DFT results

compound; space group; method; remark; Pugh ratio (K/G); longitudinal elastic wave velocity (vl) [km/s]; sound velocity vT (shear mode) [km/s]; average sound speed v_avg [km/s]; Debye temp. [K]; κph,min [W/(m K)]
As2SeS2; R-3m; r²SCAN+rVV10; -; 1.59; 4.06; 2.37; 2.63; 283; 0.64
YMnO3; P63cm; r²SCAN+U; -; 2.14; 7.24; 3.88; 4.33; 557; 1.6
LaPdZn3; Cmcm; DFT (r2SCAN); metallic, and in good metals electrons carry most of the heat; 3.76; 3.86; 1.71; 1.93; 214; 0.56
La3Al5O12 garnet; -; DFT (r2SCAN); -; 1.82; 7.59; 4.28; 4.76; 620; 1.7
Sr2Pt6BAs; I4mm; DFT (r2SCAN); metallic, and in good metals electrons carry most of the heat; 2.73; 3.89; 1.93; 2.17; 245; 0.62
Zr2NiRuSb2; I-42d; DFT (r2SCAN); -; 1.93; 5.43; 3.01; 3.35; 367; 0.86
Co2Ni4Cu; R-3m; DFT (r2SCAN); metallic, and in good metals electrons carry most of the heat; 2.23; 6.05; 3.20; 3.58; 484; 1.4
Mn2NbV3(PO4)6; P1; r²SCAN+U; -; 2.58; 7.79; 3.94; 4.41; 565; 1.6